- bare Pt(111), ordered monolayer of the thiol C12H10S (R-SH → RS* + ½ H2, R = biphenyl-4-yl): r2SCAN+rVV10 on rev-vdW-DF2 geometries (remark: not checked against measurements; a small difference, which magnifies errors) differential reaction energy per molecule from 3.75 to 4.28 molecules/nm² (negative = favorable) -1.1 eV, differential reaction energy per molecule from 4.28 to 5.00 molecules/nm² (negative = favorable) -0.1 eV
- pristine Cu(111), ordered monolayer of the phosphonic acid C4H11O3P (R-PO(OH)2 → RPO3* + H2, R = butyl): BEEF-vdW on rev-vdW-DF2 geometries (remark: not checked against measurements; a small difference, which magnifies errors; at one density or more, includes a rearrangement of the surface; at one density or more, without spin, though the layer may be magnetic) differential reaction energy per molecule from 4.55 to 5.21 molecules/nm² (negative = favorable) 3.3 eV
- bare Ru(0001), ordered monolayer of the phosphonic acid C4H11O3P (R-PO(OH)2 → RPO3* + H2, R = butyl): BEEF-vdW on rev-vdW-DF2 geometries (remark: not checked against measurements; a small difference, which magnifies errors) differential reaction energy per molecule from 3.17 to 3.97 molecules/nm² (negative = favorable) -1.9 eV, differential reaction energy per molecule from 3.97 to 4.54 molecules/nm² (negative = favorable) -0.6 eV
- bare (111) surface of Cu2O, ordered monolayer of the phosphonic acid C12H24F3O3P (R-PO(OH)2 → RPO3H* + H*, R = 12,12,12-trifluorododecyl, H* on a surface anion): r2SCAN+rVV10 on rev-vdW-DF2 geometries (remark: not checked against measurements; a non-stoichiometric surface may be more stable; a small difference, which magnifies errors; at one density or more, includes a rearrangement of the surface; at one density or more, a proton has passed between the heads, so the equation gives their average form) differential reaction energy per molecule from 2.15 to 3.23 molecules/nm² (negative = favorable) -3.0 eV
- bare Mo(110) surface, inhibitor layer of pyrrole (bound by pyrrole → C4H4N* + ½ H2), 1.54 nm² cell: RPBE//r2SCAN+rVV10 (remark: r2SCAN+rVV10 missed its lab check on layers' densities and losses) ΔE_rxn per added molecule, 0 → 0.7 nm⁻² -0.65 eV, ΔE_rxn per added molecule, 0.7 → 1.3 nm⁻² -0.72 eV, ΔE_rxn per added molecule, 1.3 → 2 nm⁻² -0.57 eV, ΔE_rxn per added molecule, 2 → 2.6 nm⁻² -0.44 eV, ΔE_rxn per added molecule, 2.6 → 3.3 nm⁻² 0.15 eV, ΔE_rxn per added molecule, 3.3 → 3.9 nm⁻² 0.97 eV
- bare W(110) surface, inhibitor layer of benzaldehyde (bound by benzaldehyde → C7H5O* + ½ H2), 1.48 nm² cell: rev-vdW-DF2//r2SCAN+rVV10 (remark: r2SCAN+rVV10 missed its lab check on layers' densities and losses) ΔE_rxn per added molecule, 0 → 0.7 nm⁻² -3.63 eV, ΔE_rxn per added molecule, 0.7 → 1.3 nm⁻² -3.76 eV, ΔE_rxn per added molecule, 1.3 → 2 nm⁻² -3.12 eV, ΔE_rxn per added molecule, 2 → 2.7 nm⁻² -1.25 eV
- SiO2(101) (α-cristobalite, 4.9 surface Cl/nm²), inhibitor layer of aniline (bound by aniline + Cl* → C6H6N* + HCl), 1.63 nm² cell: HSE06-D3(BJ)//r2SCAN+rVV10 (remark: r2SCAN+rVV10 missed its lab check on layers' densities and losses; this layer may not form) ΔE_rxn per added molecule, 0 → 0.6 nm⁻² 0.05 eV, ΔE_rxn per added molecule, 0.6 → 1.2 nm⁻² -0.04 eV, ΔE_rxn per added molecule, 1.2 → 1.8 nm⁻² -0.12 eV, ΔE_rxn per added molecule, 1.8 → 2.5 nm⁻² -0.11 eV, ΔE_rxn per added molecule, 2.5 → 3.1 nm⁻² 0.05 eV, ΔE_rxn per added molecule, 3.1 → 3.7 nm⁻² -0.20 eV
- (111) face of Si with one Si–H bond per top-layer atom, ordered monolayer of the alkene C8H8 (Si-H* + R-CH=CH2 → Si-CH2CH2R*, R = phenyl): optB88-vdW on rev-vdW-DF2 geometries (remark: not checked against measurements; a small difference, which magnifies errors) differential reaction energy per molecule from 3.13 to 3.91 molecules/nm² (negative = favorable) -2.4 eV, differential reaction energy per molecule from 3.91 to 5.21 molecules/nm² (negative = favorable) -0.7 eV
- amorphous HfO2 with 6.7 OH per nm², inhibitor layer of aniline (bound by aniline + OH* → C6H6N* + H2O), 1.19 nm² cell: r2SCAN+rVV10 (remark: this method missed its lab check on layers' densities and losses; one patch of a glass that a learned potential made; the full layer is unfavourable at 200 °C and 100 Pa) ΔE_rxn per added molecule, 3.3 → 4.2 nm⁻² 0.74 eV, ΔE_rxn per added molecule, 4.2 → 5 nm⁻² 1.35 eV
- bare (100) surface of TiN, ordered monolayer of the carboxylic acid C3H6O2 (R-COOH → RCOO* + ½ H2, R = ethyl): rev-vdW-DF2 (remark: not checked against measurements; a small difference, which magnifies errors) differential reaction energy per molecule from 3.20 to 3.74 molecules/nm² (negative = favorable) -2.5 eV, differential reaction energy per molecule from 3.74 to 4.48 molecules/nm² (negative = favorable) -2.5 eV
- a-Al2O3 slab with 7.2 surface OH per nm², inhibitor layer of 1,3-dimethylimidazol-2-ylidene (bound by IMe → IMe*), 1.11 nm² cell: optB88-vdW//r2SCAN+rVV10 (remark: r2SCAN+rVV10 missed its lab check on layers' densities and losses; one more molecule would fit; one patch of a glass that a learned potential made; the slab has a lower form) ΔE_rxn per added molecule, 0 → 0.9 nm⁻² -1.99 eV, ΔE_rxn per added molecule, 0.9 → 1.8 nm⁻² -0.86 eV
- bare Ag(111), ordered monolayer of the thiol C6H6S (R-SH → RS* + ½ H2, R = phenyl): optB88-vdW on rev-vdW-DF2 geometries (remark: not checked against measurements; without the metal adatoms that real thiolates bind; a small difference, which magnifies errors) differential reaction energy per molecule from 3.47 to 3.97 molecules/nm² (negative = favorable) -1.1 eV, differential reaction energy per molecule from 3.97 to 4.63 molecules/nm² (negative = favorable) -1.1 eV
- hydroxylated m-ZrO2(-111) with 4.5 bridging OH/nm², inhibitor layer of (dimethylamino)trimethylsilane (bound by SiMe3(NMe2) + H* → SiC3H9* + C2H7N), 1.33 nm² cell: HSE06-D3(BJ)//r2SCAN+rVV10 (remark: r2SCAN+rVV10 missed its lab check on layers' densities and losses) ΔE_rxn per added molecule, 0 → 0.8 nm⁻² -1.18 eV, ΔE_rxn per added molecule, 0.8 → 1.5 nm⁻² -1.25 eV, ΔE_rxn per added molecule, 1.5 → 2.3 nm⁻² -1.39 eV, ΔE_rxn per added molecule, 2.3 → 3 nm⁻² -1.10 eV, ΔE_rxn per added molecule, 3 → 3.8 nm⁻² 0.63 eV
- a-TiO2 slab with 4.1 surface OH per nm², inhibitor layer of butylphosphonic acid (bound by BuPO3H2 + OH* → PC4H10O3* + H2O), 1.46 nm² cell: ωB97M-V//r2SCAN+rVV10 (remark: r2SCAN+rVV10 missed its lab check on layers' densities and losses; one patch of a glass that a learned potential made) ΔE_rxn per added molecule, 0 → 0.7 nm⁻² -1.59 eV, ΔE_rxn per added molecule, 0.7 → 1.4 nm⁻² -1.25 eV, ΔE_rxn per added molecule, 1.4 → 2 nm⁻² -1.15 eV, ΔE_rxn per added molecule, 2 → 2.7 nm⁻² -1.65 eV, ΔE_rxn per added molecule, 2.7 → 3.4 nm⁻² -1.17 eV, ΔE_rxn per added molecule, 3.4 → 4.1 nm⁻² -0.13 eV
- β-Si3N4(0001) with 6.0 OH and 6.0 NH per nm², ordered monolayer of the silanetriol C12H28O3Si (O-H* + R-Si(OH)3 → O-Si(OH)2R* + H2O, R = dodecyl): r2SCAN+rVV10 on rev-vdW-DF2 geometries (remark: not checked against measurements; the silanes aren't cross-linked; a small difference, which magnifies errors) differential reaction energy per molecule from 2.00 to 4.00 molecules/nm² (negative = favorable) -0.9 eV